DFT results

Calculations on rock-salt ThN in Fm-3m with DFT-LDA yield a density of electronic states g(E) within roughly 0.2 eV on either side of the Fermi level of 0.462 states/eV per atom and an average electron speed at the Fermi level of 7.423 10⁵ m/s.
Calculations on a two-dimensional crystal of HfZrSe<sub>4</sub> in P2/c (2 layers) with HSE06@PBE yield a calculated electronic band gap of 1.30 eV.
Calculations on a two-dimensional crystal of InGaSSe in R3m (2 layers) with DFT-LDA yield a cleavage energy E<sub>cl</sub> of 0.19 J m-2.
Calculations on BSb in Fmm2 with rev-vdW-DF2 (remark: doubtful: the cell's symmetry or starting geometry may have kept it from a lower structure) yield an average spacing between adjacent layers of 3.921 Å.
In the lab, Si0.5Ge0.5 (alloy, amorphous) shows an optical gap of 1.43 eV (film, hydrogenated a-Si,Ge:H, about 50 at.% Ge, magnetron sputtered, Tauc plot). Calculations on SiGe in Pmma with vdW-DF yield a calculated widest DOS gap near the Fermi level E<sub>F</sub> of 0.378 eV and a calculated ε(lowest unoccupied) − ε(highest occupied) of 0.378 eV.
With r²SCAN, we obtain for a BaSnS<sub>2</sub>(010) slab in P2<sub>1</sub>/c (18.1 Å film) an E<sub>vac</sub> − E<sub>VBM</sub> of 4.03 eV.
With PET-MAD-S 1.6+D3(BJ) (machine-learned potential), we obtain for Sb4SSeTe4 in No. 8 an incompressibility of 33 GPa.
Calculations on CoSn<sub>2</sub> in I4/mcm with r²SCAN yield a density of electronic states g(E) within roughly 0.2 eV on either side of the Fermi level of 0.446 states/eV per atom.
Measurements on Ag (Fm-3m) find a mean surface energy of 1.13 J/m² (solid-vapor interface). Calculations on an Ag(001) slab in Fm-3m (4.1 Å film) with GGA-PBE yield a surface energy γ of 0.84 J m-2.
With GGA-PBE, we obtain for a GaAl<sub>2</sub>(100) slab in C2/m (21.0 Å film) (remark: doubtful: it includes the strain energy of another functional's geometry) a surface energy γ of 0.57 J m-2.
As measured, bulk AgGaS2 (chalcopyrite, I-42d) has a band gap of 2.7 eV (298 K). Calculations on the (110) surface of chalcopyrite AgGaS2 in I-42d (7.9 Å film) with HSE06@PBE yield a calculated electronic band gap of 2.86 eV.
Calculations on an AuCuSn<sub>2</sub>(10-10) slab in P-3m1 (3.7 Å film) with GGA-PBEsol yield a density of electronic states g(E) within roughly 0.2 eV on either side of the Fermi level of 0.542 states/eV per atom.
With GGA-PBE, we obtain for an InGaPAs(11-20) slab in R3m (6.2 Å film) an EA of 4.62 eV.
With r2SCAN+rVV10, we obtain for a Co(110) slab in Fm-3m (3.7 Å film) a density of electronic states g(E) within roughly 0.2 eV on either side of the Fermi level of 1.098 states/eV per atom, a spin polarisation near the Fermi level of -76.40 % and a highest spin magnetic moment among all atomic sites of 2.094 μ_B.
With GGA-PBEsol, we obtain for Pd<sub>4</sub>SiGe<sub>3</sub> in P2<sub>1</sub>/m a heat of formation of -0.54 eV/atom.
Calculations on Pt<sub>2</sub>Al<sub>3</sub>Ga in Pn-3m with r²SCAN yield an incompressibility of 142 GPa.